Computed values

r2SCAN run on La3Ni2Ru (P4/mmm, No. 123) finished: mean Bader charge (La) = 1.19 e, mean Bader charge (Ni) = -1.09 e, mean Bader charge (Ru) = -1.37 e
r2SCAN run on ThIr2Ge2 (P4/nmm) finished: mean Bader basin volume (Th) = 21.0 Å³, mean Bader basin volume (Ir) = 21.3 Å³, mean Bader basin volume (Ge) = 14.0 Å³
r2SCAN run on Ba2Pt3AuSi4 (P-4m2, No. 115) finished: shear modulus = 41.8 GPa, Young's modulus = 110 GPa, Poisson ratio = 0.31, density = 9.71 g/cm³, hydrostatic bulk modulus = 95.6 GPa, universal anisotropy index = 0.85
HSE06 run on CsNa2SbBr6 (R3) finished: calculated least direct gap = 3.93 eV, calculated band gap with spin-orbit coupling = 3.61 eV, calculated least direct gap with spin-orbit coupling = 3.61 eV
r2SCAN+rVV10 run on Hg3SbI3 (Pm, No. 6), 121Sb Mössbauer spectrum finished: isomer shift against InSb (Sb) = -0.27 mm/s, quadrupole coupling (Sb) = 3.85 mm/s, field gradient Vzz (Sb) = 8.78 ×10²¹ V/m², field gradient's asymmetry (Sb) = 0.99
r2SCAN run on Pr12Pt7In (I4/mcm) finished: nearest neighbours (Pr–Pt) = 2.85 Å, nearest neighbours (Pr–In) = 3.41 Å
r2SCAN+U+rVV10 run on Cs2MoI2Cl4 (I4/mmm, No. 139) finished: Curie Weiss temperature = -18 K
HSE06 run on RaGa(BO3)F2 (P63/m) finished: calculated band gap = 6.86 eV